[r²SCAN+rVV10] Ba3Cu2Zn2Sb4 [P-3m1]: crystallographic density D_x = 6.10 g/cm3
[DFT (r2SCAN)] Ca2MnCrN4 [Pmmn, #59] (remark: elastically unstable): crystallographic density D_x = 3.80 g/cm3
[r²SCAN+rVV10] C23H27N3O3S [P1, #1]: crystallographic density D_x = 1.39 g/cm3
[DFT (r2SCAN)] Ba2LaIrO6 [C2/m, #12]: crystallographic density D_x = 7.40 g/cm3